Simulation summary

With rev-vdW-DF2, we obtain for CCHCHCCHC adsorbed on C54-TiSi2(111) with Si termination (remark: the surface itself rearranges) a net QTAIM charge on the adsorbate of -4.08 e, a work function change upon adsorption at one adsorbate per 1.36 nm² of -0.27 eV and a highest-frequency harmonic mode of the adsorbate of 3061 cm-1.

Calculations on atomic H adsorbed on Ru(0001) precovered with 13.8 CH per nm² (1.02 nm² cell) with rev-vdW-DF2 yield a net QTAIM charge on the adsorbate of -0.18 e, an adsorption-induced work function change of -0.08 eV and a highest-frequency harmonic mode of the adsorbate of 1200 cm-1.